DFT results

1. H2O2 adsorbed on a bare NiAl(110) slab, intact molecule, surface coverage 1.08 nm^-2: r²SCAN+rVV10 (remark: at best metastable, as a reacted form is lower in r2SCAN+rVV10) shortest bond from adsorbate O to surface Al 2.02 Å, largest change in O-O bond length on adsorption 0.026 Å, largest change in O-H bond length on adsorption 0.022 Å
2. GaF⁺ + F + 2e⁻ channel in electron ionization of gaseous GaF2: r²SCAN-D4//ωB97X-D3(BJ) (remark: not checked against measurements) thermochemical threshold energy at 0 K 13.58 eV
3. pristine W(110), one impact of a neutral 25 eV F atom, target at 0 K, bombarded at normal incidence, line of incidence 0.87 Å from W in the surface plane and 0.84 Å from W 2.1 Å beneath it, depth zero at the highest host atom, negative on the vacuum side: r²SCAN molecular dynamics (remark: one trajectory, not a mean) kinetic energy of the slab (at 21.4 fs) 4.64 eV, kinetic energy of the slab (at 26.1 fs) 5.53 eV, kinetic energy of the slab (at 34.9 fs) 5.88 eV, kinetic energy of the slab (at 39.1 fs) 5.21 eV, kinetic energy of the slab (at 43.3 fs) 4.49 eV, kinetic energy of the slab (at 52.1 fs) 3.23 eV
4. aluminum nitride, As dopant on a N site: r²SCAN with HSE06 band edges (remark: the host's gap may be too narrow) transition level above valence band (+2/+1) 0.74 eV, transition level below conduction band (+2/+1) 4.86 eV, transition level above valence band (+1/0) 1.43 eV, transition level below conduction band (+1/0) 4.17 eV
5. gas-phase dissociative ionization e⁻ + InMe2(tBu) → InMe(tBu) + CH3⁺ + 2 e⁻: B2GP-PLYP-D3(BJ)//ωB97X-D3(BJ) (remark: not checked against measurements) thermochemical threshold energy at 0 K 12.33 eV
6. bare MgO(100), Zr atom (bonded to 4 Cl, and to O of the surface) of intact adsorbed ZrCl4, coverage 0.71 per nm²: HSE06 ΔSCF on r²SCAN+rVV10 geometries (remark: not checked against measurements; a bond of the surface opens; less sure, as electrons probably drifted into a level that the hole pulls down; less sure for a transition metal in a compound) core-level Zr 3d5/2 binding-energy shift (relative to Zr bonded to 4 Cl in gaseous ZrCl4) -2.40 eV
7. hydroxylated wurtzite ZnO(0001), with 5.6 bridging OH per nm², reaction O-H* + O-ZnEt* → (O)2Zn* + C2H6 (later ligand exchange; following O-H* + ZnEt2 → O-ZnEt* + C2H6; the grafted Zn is bonded to one O and one OH of the surface), 1.08 nm² cell: r²SCAN+rVV10 (remark: the polar slab has an unscreened field) Bader charge of the reacting O atom at the transition state -1.24 e, Bader charge of the reacting H atom at the transition state 0.37 e, Bader charge of the reacting Zn atom at the transition state 1.20 e, Bader charge of the reacting C atom at the transition state -0.31 e
8. amorphous 1:2:1 indium-gallium-zinc oxide, O atom (bonded to 1 In, 2 Ga and 1 Zn; 2.49 Å from the defect) at an O vacancy (charge 0; the missing O was bonded to 1 Ga and 3 Zn; nearest metals Zn at 1.5 Å, Zn at 1.6 Å, Zn at 1.6 Å, Ga at 2.7 Å and In at 3.5 Å): LAK on r²SCAN geometries (remark: such values missed their lab check; a learned potential made the glass; the sign means little, as η is near 1) quadrupole coupling C_Q of ¹⁷O -2.55 MHz